Calculated properties

When LuI3 (lutetium(III) iodide) (P63/m) is calculated with HSE06+D3, the calculated minimum direct band gap is 3.352 eV and the harmonic mean of the directional hole effective masses is 0.466 m₀. Experiment gives LuI3 (R-3) a band gap of 4.2 eV.
We ran rev-vdW-DF2 on MgCu2ZnO4 (Pmm2) and found that its reflectance at 589 nm is 23.06 %, its index of refraction at 589 nm is 1.985, its extinction coefficient κ (λ = 589 nm) is 1.187, its index of refraction at 193 nm is 1.558 and its extinction coefficient κ (λ = 193 nm) is 1.198.
We ran DFT-PBEsol on IrCo3Ni (Imm2) and found that its formation enthalpy is 0.04 eV per atom.
We ran DFT-PBEsol on VW3C2N2 (P3m1) and found that its formation enthalpy is -0.43 eV per atom.